First-principles data

formula; space group; case; method; remark; ΔE_sub [eV]
cubic BaSi₂; -; Zr-for-Ba substitution, 1 in 8; r²SCAN; -; 2.19
trigonal Al₃InN₂P₂; P3m1, no. 156; Ga-for-Al substitution (site 2 of 3), 1 in 12; HSE06; doubtful: it includes the strain energy of another functional's geometry; 1.12
orthorhombic Cu₂S₃Si; Cmc2₁, no. 36; Bi-for-Si substitution, 1 in 6; r²SCAN+SOC; doubtful: it includes the strain energy of another functional's geometry; 2.49
tetragonal intermetallic VNi₅In; P4/mmm, no. 123; Mn-for-Ni substitution (10-fold site), 1 in 20; r²SCAN; -; 0.44
trigonal Ge₂SiTi₆; P31m, no. 157; Sb-for-Si substitution, 1 in 6; SevenNet-0 (machine-learned potential); -; 1.10
In8N3P2As3; Pm; Se substituting for P (site 2 of 2), 1 in 4; PET-MAD-S 1.6 (machine-learned potential); -; -0.87
B33 AlZr; -; Na-for-Zr substitution, 1 in 12; SG4; doubtful: it includes the strain energy of another functional's geometry; 2.59
ScInTe2; R3m; Bi substituting for Te (site 1 of 2), 1 in 14; HSE06; -; 1.74
Ag2HgGeS4; I-42m; P substituting for S, 1 in 16; LDA; doubtful: it includes the strain energy of another functional's geometry; 1.22
rhombohedral BaC₂F₂O₆Pb₂; R3̄m, no. 166; In-for-Pb substitution, 1 in 8; MACE-MPA-0+D3(BJ) (machine-learned potential); -; 1.07
InGaPAs; Pmm2; N substituting for P (next to 2 Ga and 2 In), 1 in 8; PBEsol; -; 1.13
monoclinic NbS₇SeW₃; Cm, no. 8; Cl-for-S substitution (site 4 of 7), 1 in 14; rVV10; -; -0.28